First-principles data

Crystal	System	Functional	Distance from the Ni solute to the nearest Ru atom [Å]	Bader partial charge of the Ni impurity atom [e]	Magnetic moment of the Ni solute (Hirshfeld) [Bohr magnetons]	Volume of the Voronoi polyhedron around the Ni solute [Å³]
Ni at the (21-31) twin boundary in hcp Ru	most stable site, one solute atom per 0.93 nm²	DFT (r2SCAN)	2.36	-0.02	0.00	13.5